Computed values

We ran PBEsol on the band of the bend of GeH bonded to three Si (2 modes per cell) at the reacting site after the step AsH3(g) → AsH2* + H* (at the two atoms of one dimer (bare Si and bare Ge)) on (2×1) reconstruction of clean Si(001) (2.4 nm² cell) (remark: not checked against measurements; the product may have lower forms) and found that its infrared intensity (per cell, field normal to the surface) is 0.2 km/mol.
We ran PBEsol on the band of the O-H stretch of hydrogen-bonded OH bonded to Si (one mode per cell) at the reacting site after the step Mo(CO)6 → Mo(CO)5* + CO on low-cristobalite SiO2(101) (single-silanol coverage: 4.9 nm⁻²) (1.6 nm² cell) (remark: not checked against measurements; the product may have lower forms) and found that its infrared intensity (per cell, field normal to the surface) is 270 km/mol.